First-principles data

Calculations on the reaction HfCl4 → HfCl3* + Cl* at a full inhibitor layer of phenylphosphonic acid (bound by PhPO3H2 + OH* → PC6H5O3* + H* + H2O; 3.3 per nm²), less one molecule per cell, on a-HfO2 with a surface OH coverage of 6.7 per nm² (A = 1.19 nm² per cell) with rev-vdW-DF2//r2SCAN+rVV10 (remark: not checked against measurements; in the adsorbed product the ligand only bridges to the surface; one patch of a glass that a learned potential made) yield a reaction energy (from the separated reactants to the adsorbed products) of -0.77 eV.

With optB88-vdW//r2SCAN+rVV10, we obtain for the reaction Si(NCO)4 → Si(NCO)3* + NCO* at a full inhibitor layer of (dimethylamino)trimethylsilane (bound by SiMe3(NMe2) → SiC5H14N* + ½ H2; 1.9 per nm²), less one molecule per cell, on bare ruthenium(0001) (A = 1.57 nm² per cell) (remark: not checked against measurements) a reaction energy (from the separated reactants to the adsorbed products) of -2.31 eV.

Calculations on the reaction O-H* + Cu(dmap)2 → O-Cu(dmap)* + Hdmap (Cu(dmap)2 = bis(1-dimethylamino-2-propoxo)copper) on methylated amorphous SiO2 (a model of SiOCH), with 2.8 Si-CH3 and 1.4 OH per nm² (1.45 nm² cell) with r2SCAN+rVV10 (remark: not checked against measurements; one patch of a glass that a learned potential made; the slab may have a lower form) yield a reaction energy (from the separated reactants to the adsorbed products) of -1.12 eV, a reaction energy (from the separated reactants to the separated products) of 0.06 eV and a desorption energy of the gaseous product of 1.18 eV.

Calculations on the reaction MoCl5 → MoCl4* + Cl* at a full inhibitor layer of phenylphosphonic acid (bound by PhPO3H2 → PC6H6O3* + ½ H2; 4.5 per nm²), less one molecule per cell, on pristine TiN(100) (A = 1.78 nm² per cell) with r2SCAN+rVV10 (remark: not checked against measurements; a product has no bond to the surface, and might desorb) yield a reaction energy (from the separated reactants to the adsorbed products) of -2.48 eV.

With HSE06-D3(BJ)//r2SCAN+rVV10, we obtain for the reaction N-H* + Ru(tmm)(CO)3 → N-Ru(CO)3(tmm·H)* (Ru(tmm)(CO)3 = tricarbonyl(trimethylenemethane)ruthenium) on β-Si3N4(0001) surface terminated with 6.0 Si-H and 6.0 NH groups per nm² (A = 1.50 nm² per cell) (remark: not checked against measurements) a reaction energy (from the separated reactants to the adsorbed products, with the surface annealed) of 0.08 eV.